compound & system & method & remark & transition state energy ETS (referenced to the free gas and pristine glass) [eV] & activation barrier ΔE‡ referenced to the molecule's most stable precursor state at the bond [eV] \\
\hline
amorphous As2Se3 & reaction Se-Se + H2O → Se-OH + H-Se of one molecule with one Se-Se bond, mean over 3 typical bonds & PBE0-D3(BJ) on r²SCAN+rVV10 geometries & barely checked against measurements; a learned potential made the glass; probably about 0.2 eV too low, to judge by coupled cluster on molecules; many such bonds gave no path & 1.83 & 2.22 \\